crystal; case; method; remark; isotropic hyperfine parameter for ⁶⁹Ga [MHz]; smallest-magnitude principal value of the ⁶⁹Ga hyperfine tensor [MHz]; principal ⁶⁹Ga hyperfine coupling constant of intermediate magnitude [MHz]; ⁶⁹Ga hyperfine coupling A_zz (largest-magnitude principal value) [MHz]
amorphous multicomponent oxide with In, Ga and Zn cations in a mole ratio of 2:3:1; "Ga atom (neighbours O at 1.81, 1.85 and 1.85 Å; nearest metal In at 2.97 Å; 1.63 Å from the defect) at an O vacancy with one H 2.3 Å away (charge 0; as H on metal; the missing O was bonded to 2 In and 1 Ga; the metals nearest to the vacant site are Ga at 1.6 Å, In at 1.9 Å, In at 3.3 Å, In at 3.4 Å and Ga at 3.6 Å)"; LAK on r2SCAN geometries; "not checked against measurements; a learned potential made the glass; the isotropic part lacks core polarization; this form is never the stable one in HSE06"; 963; 901; 907; 1082
amorphous In-Ga oxide (In:Ga = 1:5); "Ga atom (neighbours O at 1.89, 1.91, 1.93, 1.99 and 2.09 Å; nearest metal Ga at 2.94 Å; 4.52 Å from the defect) at an O vacancy holding one H (charge 0; as H on metal; the missing O was bonded to 3 Ga; nearest metals Ga at 1.8 Å, Ga at 2.1 Å, Ga at 2.1 Å, In at 3.2 Å and Ga at 3.4 Å)"; r2SCAN meta-GGA; "not checked against measurements; a learned potential made the glass; it may ionize in a larger cell; this method's Ga and In couplings were 30 to 70% too small in two measured radicals; the isotropic part lacks core polarization; this form is never the stable one in HSE06"; 143; 140; 140; 150
indium gallium oxide (amorphous, 1 In per 2 Ga); "Ga atom (neighbours O at 1.79, 1.82 and 1.91 Å; nearest metal Ga at 2.91 Å; 1.79 Å from the defect) with the most spin in its sphere at an O vacancy (charge +1; the missing O was bonded to 3 Ga; nearest metals Ga at 1.6 Å, Ga at 1.8 Å, Ga at 2.1 Å, In at 3.1 Å and Ga at 3.6 Å)"; LAK on r2SCAN geometries; "not checked against measurements; a learned potential made the glass; it may ionize in a larger cell; the isotropic part lacks core polarization; this form is never the stable one in HSE06"; 788; 741; 743; 882
amorphous multicomponent oxide with In, Ga and Zn cations in a mole ratio of 1:2:1; "Ga atom (neighbours O at 1.85, 1.88 and 1.93 Å; nearest metal Ga at 3.09 Å; 1.75 Å from the defect) with the most spin in its sphere at an O vacancy holding one H (charge 0; as H on metal; the missing O was bonded to 1 In, 2 Ga and 1 Zn; nearest metals Ga at 1.8 Å, In at 1.9 Å, Zn at 2.6 Å, Ga at 2.6 Å and In at 3.6 Å)"; HSE06 on r2SCAN geometries; "not checked against measurements; a learned potential made the glass; this method's Ga and In couplings were 30 to 70% too small in two measured radicals; the isotropic part lacks core polarization; this form is never the stable one in HSE06"; 1670; 1611; 1614; 1786
amorphous multicomponent oxide with In, Ga and Zn cations in a mole ratio of 1:4:1; "Ga atom (neighbours O at 1.78, 1.93 and 2.11 Å; nearest metal Ga at 2.99 Å; 2.85 Å from the defect) with the most spin in its sphere at an O vacancy holding one H (charge 0; as H on metal; the missing O was bonded to 1 In and 2 Ga; nearest metals Ga at 1.7 Å, In at 2.2 Å, Ga at 2.9 Å, Ga at 3.2 Å and Ga at 3.6 Å)"; HSE06 on r2SCAN geometries; "not checked against measurements; a learned potential made the glass; it may ionize in a larger cell; this method's Ga and In couplings were 30 to 70% too small in two measured radicals; the isotropic part lacks core polarization; this form is never the stable one in HSE06"; 3366; 3310; 3313; 3476
gallium zinc oxide (amorphous, 1 Ga per 1 Zn); "Ga atom (neighbours O at 1.86, 1.91 and 1.96 Å; H at 2.02 Å; nearest metal Zn at 2.75 Å; 1.68 Å from the defect) with the most spin in its sphere at an O vacancy holding one H (charge 0; as H on metal; the missing O was bonded to 2 Ga and 2 Zn; nearest metals Ga at 1.7 Å, Ga at 1.9 Å, Zn at 2.2 Å, Zn at 2.4 Å and Zn at 3.5 Å)"; r2SCAN meta-GGA; "not checked against measurements; a learned potential made the glass; this method's Ga and In couplings were 30 to 70% too small in two measured radicals; the isotropic part lacks core polarization; this form is never the stable one in HSE06"; 2168; 2102; 2109; 2291
amorphous In-Ga-Zn oxide (In:Ga:Zn = 1:3:2); "Ga atom (neighbours O at 1.82, 1.83, 1.85 and 1.89 Å; nearest metal In at 3.01 Å; 4.78 Å from the defect) at an O vacancy holding one H (charge 0; as H on metal; the missing O was bonded to 1 In and 2 Ga; nearest metals Ga at 1.8 Å, Ga at 2.0 Å, In at 2.4 Å, Zn at 3.3 Å and In at 3.6 Å)"; HSE06 on r2SCAN geometries; "not checked against measurements; a learned potential made the glass; this method's Ga and In couplings were 30 to 70% too small in two measured radicals; the isotropic part lacks core polarization; this form is never the stable one in HSE06"; 33.9; 32.2; 33.6; 35.8
amorphous Ga-Zn oxide (Ga:Zn = 2:1); "Ga atom (neighbours O at 1.82, 1.86 and 1.87 Å; nearest metal Ga at 2.80 Å; 1.78 Å from the defect) at an O vacancy with one H 3.6 Å away (charge 0; as H on metal; the missing O was bonded to 2 Ga and 1 Zn; the metals nearest to the vacant site are Ga at 1.6 Å, Ga at 1.8 Å, Zn at 2.1 Å, Ga at 3.2 Å and Ga at 3.3 Å)"; r2SCAN meta-GGA; "not checked against measurements; a learned potential made the glass; this method's Ga and In couplings were 30 to 70% too small in two measured radicals; the isotropic part lacks core polarization; this form is never the stable one in HSE06"; 800; 747; 749; 903
amorphous-phase Ga2O3; "Ga atom (neighbours O at 1.81, 1.85, 1.86 and 1.86 Å; nearest metal Ga at 2.76 Å; 4.61 Å from the defect) at an O vacancy holding one H (charge 0; as H on metal; the missing O was bonded to 3 Ga; nearest metals Ga at 1.7 Å, Ga at 2.5 Å, Ga at 2.7 Å, Ga at 3.2 Å and Ga at 3.7 Å)"; LAK on r2SCAN geometries; "not checked against measurements; a learned potential made the glass; the isotropic part lacks core polarization; this form is never the stable one in HSE06"; 36.1; 33.9; 34.1; 40.4
amorphous InGaZnO4; "Ga atom (neighbours O at 1.87, 1.88 and 1.90 Å; H at 1.73 Å; nearest metal Ga at 2.91 Å; 1.66 Å from the defect) at an O vacancy holding one H (charge 0; as H on metal; the missing O was bonded to 2 Ga and 1 Zn; nearest metals Ga at 1.7 Å, Ga at 1.8 Å, Zn at 2.0 Å, Zn at 3.8 Å and In at 3.8 Å)"; HSE06 on r2SCAN geometries; "not checked against measurements; a learned potential made the glass; it may ionize in a larger cell; this method's Ga and In couplings were 30 to 70% too small in two measured radicals; the isotropic part lacks core polarization; this form is never the stable one in HSE06"; 121; 97.0; 99.0; 167
gallium zinc oxide (amorphous, 1 Ga per 5 Zn); "Ga atom (neighbours O at 1.83, 1.89 and 1.89 Å; nearest metal Zn at 2.73 Å; 1.82 Å from the defect) with the most spin in its sphere at an O vacancy holding one H (charge 0; as H on metal; the missing O was bonded to 2 Ga and 1 Zn; nearest metals Ga at 1.8 Å, Ga at 1.8 Å, Zn at 1.9 Å, Zn at 3.3 Å and Zn at 3.4 Å)"; LAK on r2SCAN geometries; "not checked against measurements; a learned potential made the glass; it may ionize in a larger cell; the isotropic part lacks core polarization; this form is never the stable one in HSE06"; 3129; 3044; 3044; 3300
amorphous multicomponent oxide with In, Ga and Zn cations in a mole ratio of 2:1:3; "Ga atom (neighbours O at 1.82, 1.85, 1.85 and 1.90 Å; nearest metal Zn at 2.89 Å; 4.85 Å from the defect) at an O vacancy with one H 3.0 Å away (charge 0; as H on metal; the missing O was bonded to 2 In and 2 Zn; the metals nearest to the vacant site are In at 1.8 Å, Zn at 2.1 Å, Zn at 2.1 Å, Zn at 2.5 Å and Zn at 3.4 Å)"; r2SCAN meta-GGA; "not checked against measurements; a learned potential made the glass; the structure isn't a minimum in HSE06; this method's Ga and In couplings were 30 to 70% too small in two measured radicals; the isotropic part lacks core polarization; this form is never the stable one in HSE06"; 51.0; 48.8; 49.2; 54.8